First-principles data

ordered K0.5Li0.5CuBr2 [I222]; HSE; V/N 29.4 Å³/atom
AlRhBr6 [C2]; r2SCAN+D3(BJ); V/N 26.6 Å³/atom